harmonic transition-state theory on optB88-vdW//rev-vdW-DF2 predicts that the reaction Ru(dmpd)2* + H* → Ru(dmpd)* + Hdmpd* on Ru(10-11) (Hdmpd: 2,4-dimethyl-1,3-pentadiene, dmpd: 2,4-dimethylpentadienyl) (remark: the same calculation in rev-vdW-DF2 missed its lab check on barriers; the path may rise further; only an estimate, as no saddle converged) has a log10 of the site-normalized forward rate constant in s⁻¹ at unit coverages, 200 °C of -0.9, a log10 of the site-normalized forward rate constant in s⁻¹ at unit coverages, 300 °C of 1.5, a log10 of the site-normalized forward rate constant in s⁻¹ at unit coverages, 400 °C of 3.1 and a 300 °C reverse rate constant per site at unit coverages, log10(k/s⁻¹) of -30.8.
harmonic transition-state theory on r2SCAN+rVV10//rev-vdW-DF2 gives the F-transfer step from adsorbed POF₃ to the Rh(211) surface, POF₃* → PF₂O* + F* (remark: the same calculation in rev-vdW-DF2 missed its lab check on barriers; the slab's lower magnetic state isn't used) a log10(kf/s⁻¹) at 200 °C of 11.5, a log10(kf/s⁻¹) at 300 °C of 11.8, a log10(kf/s⁻¹) at 400 °C of 11.9, a 300 °C reverse rate constant per site at unit coverages, log10(k/s⁻¹) of 1.1 and a log10 of the reaction probability per gas-surface collision at 300 °C of 0.0.